Fe3AuO (Cmcm) by DFT (r2SCAN) => net moment 1.92 μB/atom
Co6InAs4 (P-6m2) by DFT (r2SCAN) => net moment 0.00 μB/atom
Sr3CdRhO6 (R-3c) by DFT (r2SCAN) => net moment 0.09 μB/atom
Ba4Cu2Sc2O9 (Fmmm) by r2SCAN+U => net moment 0.00 μB/atom
RbSc2Cl6 (C2/m) by r2SCAN+rVV10 => net moment 0.00 μB/atom
BaVS3 (Pnma) by DFT (r2SCAN) => net moment 0.20 μB/atom
Zr3Co4As4 (Pm) by DFT (r2SCAN) => net moment 0.00 μB/atom
MgCo2SbO6 (R3) by r2SCAN+U => net moment 0.30 μB/atom
Sc2FeGa8 (P4/mmm) by DFT (r2SCAN) => net moment 0.00 μB/atom
Ba7In4 (P-6m2) by DFT (r2SCAN) => net moment 0.03 μB/atom
Fe3Ni13 (Amm2) by DFT (r2SCAN) => net moment 1.14 μB/atom
TlMnSbI6 (P312) by r2SCAN+U+rVV10 => net moment 0.00 μB/atom
Cr2Ni3Rh4 (C2/m) by DFT (r2SCAN) => net moment 0.17 μB/atom
Ag2Br3Cl (Pm) by r2SCAN+rVV10 => net moment 0.00 μB/atom
MnAl6Si4O19 (P2_1/m) by r2SCAN+U => net moment 0.00 μB/atom
Y2MnIr2 (Immm) by DFT (r2SCAN) => net moment 0.00 μB/atom
Cs2RbCu2F7 (I4/mmm) by r2SCAN+U => net moment 0.00 μB/atom
Cs2OsBr2F4 (Fmmm) by r2SCAN+rVV10 => net moment 0.00 μB/atom
CuCdBr4 (P21/c) by r2SCAN+U+rVV10 => net moment 0.00 μB/atom
Tl4PaS4 (C2/m) by r2SCAN+rVV10 => net moment 0.00 μB/atom
MnFe2Co3Sn6 (P2/m) by DFT (r2SCAN) => net moment 0.00 μB/atom
C-type VP3O9 (Cc) by r2SCAN+U => net moment 0.15 μB/atom
KCuAuBr6 (P1) by r2SCAN+rVV10 => net moment 0.00 μB/atom
Sc2TiZnO (P4/mmm) by DFT (r2SCAN) => net moment 0.00 μB/atom
Ni2PdPtTe6 (R3) by DFT (r2SCAN) => net moment 0.00 μB/atom
ZrTi4In (Cmmm) by DFT (r2SCAN) => net moment 0.00 μB/atom
In3CrF6 (P4/mnc) by r2SCAN+U => net moment 0.00 μB/atom
BaCoNb2O8 (P-1) by r2SCAN+U => net moment 0.00 μB/atom
Zr6SiTe2 (P-62m) by DFT (r2SCAN) => net moment 0.12 μB/atom
Zr4MoAu3 (P4/mmm) by DFT (r2SCAN) => net moment 0.00 μB/atom
Ti2Fe2RhIrAl2 (P-4m2) by DFT (r2SCAN) => net moment 0.00 μB/atom
HfFeP (P-62m) by DFT (r2SCAN) => net moment 0.00 μB/atom